Crystal  Space group  System  Functional  net spin magnetization integrated over the cell [Bohr magnetons]  Maximum local spin moment [Bohr magnetons]
fergusonite NbYO4  C2/c, #15  Sr dopant on a Nb site, 1 in every 4 substituted  BEEF-vdW  3  0.481